DFT results

compound; space group; method; plasma frequency [eV]; rms Fermi velocity [×10⁵ m/s]; resistivity times mean free path [×10⁻¹⁶ Ω m²]; lowest plasma frequency [eV]; highest plasma frequency [eV]; resistivity times mean free path along best axis [×10⁻¹⁶ Ω m²]
orthorhombic NiRh3Ga; Cmcm; r²SCAN; 3.65; 2.63; 10.8; 2.64; 4.07; 8.61
hexagonal Y2Ni12As7; P-6; r²SCAN; 1.99; 2.00; 27.6; 1.35; 2.87; 14.6
SrCu4Sb2; R-3m; r²SCAN; 3.50; 5.67; 24.2; 3.12; 3.67; 21.9
rhombohedral YZrP2; R-3m; r²SCAN; 4.97; 7.03; 14.7; 4.85; 5.03; 14.5